Simulation summary

| Formula | System | Theory | Remark | O 1s binding energy shift without final-state effects, relative to the O average in the defect-free film [eV] | Initial-state ΔBE(O 1s) vs. the same atom without the defect [eV] |
|---|---|---|---|---|---|
| indium zinc oxide (amorphous, 2 In per 1 Zn) | O atom (bonded to 3 In and 1 Zn; 3.11 Å from the defect) at an O vacancy (charge +2; the missing O was bonded to 3 In and 1 Zn; nearest metals Zn at 1.9 Å, In at 2.3 Å, In at 2.6 Å, In at 2.7 Å and In at 3.2 Å) | r²SCAN | not checked against measurements; a learned potential made the glass; without the cell's charged background, about 0.2 eV higher per unit of positive charge; with the core hole its sign may differ | -0.07 | 0.00 |
| InGaZnO4 in a low-density amorphous state at 4.75 g/cm³ | O atom (bonded to 2 In and 1 Ga; 3.64 Å from the defect) at an O vacancy holding two H (charge +2; as one H on metal and a hydroxyl; the missing O was bonded to 1 Ga and 2 Zn; nearest metals Ga at 1.8 Å, Zn at 2.5 Å, Zn at 2.8 Å, In at 3.1 Å and Ga at 3.7 Å) | r²SCAN | not checked against measurements; a learned potential made the glass; without the cell's charged background, about 0.2 eV higher per unit of positive charge; with the core hole its sign may differ | -0.49 | 0.01 |
| amorphous 1:3:6 indium-gallium-zinc oxide | O atom (neighbours Ga at 1.93 Å (which has 4 O), Zn at 1.96 Å (3 O), Zn at 1.97 Å (4 O), In at 2.25 Å (6 O); 2.26 Å from the defect) at an O vacancy (charge 0; the missing O was bonded to 2 In, 1 Ga and 1 Zn; nearest metals Zn at 1.8 Å, In at 1.8 Å, Ga at 2.3 Å, In at 2.6 Å and Zn at 3.3 Å) | r²SCAN | not checked against measurements; a learned potential made the glass; it may ionize in a larger cell; with the core hole its sign may differ | 0.12 | 0.69 |
| amorphous 1:3:2 indium-gallium-zinc oxide | O atom (bonded to 3 Ga; 2.70 Å from the defect) at an O vacancy holding one H (charge +1; as H on metal; the missing O was bonded to 3 Ga; nearest metals Ga at 1.7 Å, Ga at 2.0 Å, Ga at 2.2 Å, Ga at 3.5 Å and Ga at 3.5 Å) | r²SCAN | not checked against measurements; a learned potential made the glass; without the cell's charged background, about 0.2 eV higher per unit of positive charge; with the core hole its sign may differ | -0.18 | 0.07 |